Calculated properties

amorphous SiO2 surface bearing 4.1 OH per square nanometre, etch step (*O)2SiF(OH) + HF(g) + H2O(g) → (*O)SiF2(OH) + *OH + H2O(g) (HF breaking the Si-O back bond, with H2O as the proton's relay), initial bond lengths at one Si site: Si–F 1.59 Å, Si–O 1.59, 1.61, 1.63 Å, cell area 1.45 nm² by ωB97M-V//r2SCAN+rVV10 with a CCSD(T) cluster correction (remark: not checked against measurements; a better way to the gas may need less; one patch of a glass that a learned potential made; one site of one small amorphous model; the reference surface relaxed to a lower form; the surface is metastable, as it has a lower form) => desorption energy of the gaseous product 0.64 eV
Si3N4(0001) (β phase) covered by OH at 6.0 per nm² and NH at 6.0 per nm², etch step (*N)2(*NH)SiF + HF(g) + H2O(g) → (*N)(*NH)SiF2 + *NH + H2O(g) (HF breaking the Si-N back bond (to *N), with H2O as the proton's relay), surface area of 1.50 nm² per cell by ωB97M-V//r2SCAN+rVV10 (remark: not checked against measurements; a better way to the gas may need less; the surface is metastable, as it has a lower form) => desorption energy of the gaseous product 0.52 eV